Simulation summary

According to r²SCAN, KNi3Bi5 (space group P6/mmm) has a net magnetic moment μ of 0.00 μB per atom. According to r²SCAN+rVV10, TlOBr (space group Pmmn) has a net magnetic moment μ of 0.00 μB per atom. At the r²SCAN+rVV10 level, Ca4In2N (space group Cmmm) shows a net magnetic moment μ of 0.00 μB per atom. According to r²SCAN, MgAuAs (space group P4/nmm) has a net magnetic moment μ of 0.00 μB per atom. At the PBE0 level, LuAlF6 (space group Fm-3m) shows a net magnetic moment μ of 0.00 μB per atom. At the r²SCAN level, ThFe2P2 (space group I4/mmm) shows a net magnetic moment μ of 0.00 μB per atom. At the r²SCAN+rVV10 level, RbSrAs (space group P63/mmc) shows a net magnetic moment μ of 0.00 μB per atom. According to r²SCAN, NiSeS (space group P213) has a net magnetic moment μ of 0.00 μB per atom. At the r²SCAN+rVV10 level, TlGa2AsSe6 (space group P1) shows a net magnetic moment μ of 0.00 μB per atom. At the HSE06 level, zinc-blende CdS (space group F-43m) shows a net magnetic moment μ of 0.00 μB per atom. According to r²SCAN+rVV10, Li3Ca2SbO6 (space group C2/m) has a net magnetic moment μ of 0.00 μB per atom. At the optB86b-vdW level, CsHgSb (space group P4/nmm) shows a net magnetic moment μ of 0.00 μB per atom. According to rev-vdW-DF2, paraelectric SbSI (space group Pnma) has a net magnetic moment μ of 0.00 μB per atom. According to r²SCAN, InAlN2 (space group Pna21) has a net magnetic moment μ of 0.00 μB per atom. At the r²SCAN+rVV10 level, Cs2RbCuS2 (space group P42/mnm) shows a net magnetic moment μ of 0.00 μB per atom. At the r²SCAN level, AcTaO4 (space group P21/c) shows a net magnetic moment μ of 0.00 μB per atom.